First-principles data

LDA run on Ta2NbN3 (R32), -0.8% biaxial strain in the (10-10) plane finished: c lattice constant = 8.487 Å, density = 13.24 g/cc, average nearest-neighbor distance = 2.189 Å, minimum first-shell coordination distance d_min of Nb = 2.196 Å, maximum first-shell bond length around niobium = 2.205 Å, relative change in the (10-10) interplanar spacing = 0.491 %
PBE+D3(BJ) run on TaWSe4 (P-6m2), +2% uniaxial strain along [11-20] finished: c lattice constant = 12.67 Å, density = 9.035 g/cc, average nearest-neighbor distance = 2.559 Å, minimum first-shell coordination distance d_min of Se = 2.543 Å, maximum first-shell bond length around selenium = 2.591 Å, avg. transverse strain εT = -0.373 %; vs experiment: unstrained W0.50Ta0.50Se2 (alloy, CdCl2 type, R-3m): density = 8.999 g/cm³ (powder, X-ray density)
PBEsol run on matlockite-type NdOCl, +1.5% [100] uniaxial strain finished: c lattice constant = 6.651 Å, density = 6.159 g/cc, average nearest-neighbor distance = 2.541 Å, minimum first-shell coordination distance d_min of Cl = 3.042 Å, maximum first-shell bond length around chlorine = 4.016 Å, avg. transverse strain εT = -0.452 %; vs experiment: unstrained NdOCl (PbFCl type, P4/nmm): a = 4.018, c = 6.782 Å
r2SCAN run on famatinite-type Ga3AlAs4, biaxial ε∥ = +0.5%, (100) plane finished: c lattice constant = 11.39 Å, density = 4.855 g/cc, average nearest-neighbor distance = 2.459 Å, minimum first-shell coordination distance d_min of As = 2.458 Å, maximum first-shell bond length around arsenic = 2.461 Å, relative change in the (100) interplanar spacing = -0.445 %
PBE run on Cs2Li2TeSe3 (P3m1), at 0.5 GPa (remark: doubtful) finished: c lattice constant = 11.78 Å, average nearest-neighbor distance = 2.948 Å
r2SCAN run on L11 PtAg (R-3m, No. 166) (remark: doubtful: two programs disagree under PBEsol) finished: c lattice constant = 14.22 Å
r2SCAN run on YNi4B (P6/mmm, No. 191), biaxial ε∥ = +2.4%, (10-10) plane finished: c lattice constant = 7.048 Å, density = 7.388 g/cc, average nearest-neighbor distance = 2.245 Å, minimum first-shell coordination distance d_min of B = 2.028 Å, maximum first-shell bond length around boron = 2.057 Å, relative change in the (10-10) interplanar spacing = -1.786 %
PBEsol run on calcite-type FeBO3 (remark: not the ground state; doubtful) finished: c lattice constant = 14.37 Å; vs experiment: a = 4.628, c = 14.488 Å (calcite type, 298 K, X-ray powder diffraction)
LDA run on Ni4AuCuSn2 (R-3m, No. 166), -1.5% [11-20] uniaxial strain finished: c lattice constant = 20.78 Å, density = 11.54 g/cc, average nearest-neighbor distance = 2.511 Å, minimum first-shell coordination distance d_min of Au = 2.607 Å, maximum first-shell bond length around gold = 3.066 Å, avg. transverse strain εT = 0.779 %
PBEsol run on Zn2Al2O5 (P6_3/mmc, No. 194), biaxial ε∥ = -3%, (10-10) plane finished: c lattice constant = 21.64 Å, density = 4.903 g/cc, average nearest-neighbor distance = 1.887 Å, minimum first-shell coordination distance d_min of Zn = 1.919 Å, maximum first-shell bond length around zinc = 1.930 Å, relative change in the (10-10) interplanar spacing = 3.501 %
LDA run on MgCdZn4S6 (R3m, No. 160), biaxial ε∥ = +1%, (11-20) plane finished: c lattice constant = 57.41 Å, density = 4.038 g/cc, average nearest-neighbor distance = 2.329 Å, minimum first-shell coordination distance d_min of S = 2.299 Å, maximum first-shell bond length around sulfur = 2.497 Å, relative change in the (11-20) interplanar spacing = -0.912 %
LDA run on GeSi5N8 (I-4, No. 82), +1.5% [110] uniaxial strain finished: c lattice constant = 6.455 Å, density = 3.934 g/cc, average nearest-neighbor distance = 1.745 Å, minimum first-shell coordination distance d_min of Ge = 1.824 Å, maximum first-shell bond length around germanium = 1.829 Å, avg. transverse strain εT = -0.386 %